Simulation summary

Within r2SCAN, La3Pt2Sn3 [P-62m] is found to have a magnetization M of 0.00 Bohr magnetons per atom.
Within r2SCAN, orthorhombic hafnium cobalt boride (HfCo2B2) [Fddd, #70] is found to have a magnetization M of 0.00 Bohr magnetons per atom.